DFT results

| crystal | symmetry | theory | result |
|---|---|---|---|
| BaPbWO6 | P312 | HISS | calculated electronic band gap 3.29 eV |
| Ta3Fe3Ni3AlGa2 | Imm2 | SevenNet-0 (machine-learned potential) | ΔHf -0.40 eV atom⁻¹ |